We ran HSE06 on r2SCAN geometries on an O atom (bonded to 1 In and 2 Ga; to 2 In and 2 Ga without the defect; 3.88 Å from the defect) at interstitial H (charge -1; as a hydroxyl; nearest metals In at 2.5 Å, In at 2.7 Å, Zn at 2.8 Å, In at 2.8 Å and In at 3.1 Å) in InGaZnO4 in a low-density amorphous state at 5.24 g/cm³ (remark: such values missed their lab check; a learned potential made the glass; metals trap two of the electrons, and in HSE06 such forms are almost never as stable as charge +1; includes a lasting rearrangement of the glass) and found that its C_Q (e²qQ/h) of ¹⁷O is 5.86 MHz.